{"compound": "amorphous oxide with a metal composition of In:Ga:Zn = 4:1:1", "system": "O atom (bonded to 3 In and 1 Zn; 3.94 Å from the defect) at an O vacancy holding two H (charge 0; as two H on metals; the missing O was bonded to 4 In; nearest metals In at 2.2 Å, In at 2.2 Å, In at 2.2 Å, In at 2.3 Å and In at 3.7 Å)", "method": "r2SCAN", "remark": "such values missed their lab check; a learned potential made the glass; includes a lasting rearrangement of the glass", "C_Q (e²qQ/h) of ¹⁷O [MHz]": -2.54, "asymmetry parameter η of the electric field gradient tensor": 0.66}
{"compound": "InGaZnO4 (space group R3m) doped with 3.1×10²¹ cm⁻³ W on 25% of the Ga sites", "system": "Ga and Zn on separate crystal planes, periodically arranged neutral dopants, cell fixed to the undoped r2SCAN one, site point group m, spin-orbit interaction omitted", "method": "LAK on r²SCAN geometries", "remark": "not checked against measurements; another form is close in energy, and other methods may prefer it; its carriers are neither clearly free nor bound", "magnetic moment per dopant atom [μ_B]": 2.75, "site-projected magnetic moment of W [μ_B]": 1.93, "magnetization on the sites adjacent to W [μ_B]": 0.19}